Calculated properties

formula  symmetry  system  method  formation energy [eV]
monoclinic yttrium scandium aluminum nitride YSc5AlN7  Cm, no. 8  neutral nitrogen vacancy (V_N) (site 1 of 7), 28-atom simulation cell, with respect to the elemental phases  SevenNet-0 (machine-learned potential)  3.77